Simulation summary

rev-vdW-DF2 run on CpH on Ru(101̄1) (remark: some starts fell apart, so it may be short-lived) finished: d_min(C–Ru), adsorbate C to surface Ru = 2.14 angstrom, d_min(H–Ru), adsorbate H to surface Ru = 1.96 angstrom, max. C-C bond length (adsorbate) = 1.52 angstrom, r(C–H) within the adsorbate = 1.15 angstrom
r²SCAN+rVV10 run on RuCp2 adsorbed on bare RuAl(110), coverage 1.00 per nm², intact (remark: at best metastable, as a reacted form is lower in r2SCAN+rVV10) finished: d_min(C_ads-Ru_surf) = 2.46 angstrom, largest Δd(C-H) on adsorption = 0.032 angstrom, largest Δd(Ru-C) on adsorption = 0.025 angstrom, largest change in C–C bond distance upon adsorption = 0.021 angstrom
rev-vdW-DF2 run on CH3C(CH2)OH adsorbed on Ru/Si-terminated CsCl-type RuSi(110) finished: d_min(C–Ru), adsorbate C to surface Ru = 2.35 angstrom, max. C-C bond length (adsorbate) = 1.49 angstrom, r(C–O) within the adsorbate = 1.34 angstrom